Computed values

With DFT-HSE06, we obtain for Cd3Mg3SSe5 (P3m1) a theoretical smallest direct gap of 2.339 eV.
With DFT (LDA), we obtain for Si₂GeN₄ (#11) (-1% uniaxial strain along [100]) a hole mass (harmonic mean over directions) of 1.125 m_e, an energy relative to the unstrained cell of 0.919 meV/atom and a uniaxial stress, positive in tension of -2.575 GPa.